Computed values

Si(100)-(2×1), with one H on each dimer atom, recoil ejection of Si from the surface, kick along the outward normal to the Si atom, which has 4 Si-Si bonds to the surface and lies 2.61 Å below the highest atom, 1.18 nm² cell at 0 K, one trajectory after a recoil of 12.36 eV
functional: r2SCAN molecular dynamics
site-projected magnetic moment of the Si (atomic spheres) at 5.97 fs: 0.00 Bohr magnetons
site-projected magnetic moment of the Si (atomic spheres) at 12.64 fs: 0.00 Bohr magnetons
site-projected magnetic moment of the Si (atomic spheres) at 18.95 fs: 0.00 Bohr magnetons
site-projected magnetic moment of the Si (atomic spheres) at 27.7 fs: 0.03 Bohr magnetons
site-projected magnetic moment of the Si (atomic spheres) at 36.4 fs: 0.01 Bohr magnetons
site-projected magnetic moment of the Si (atomic spheres) at 46.03 fs: 0.01 Bohr magnetons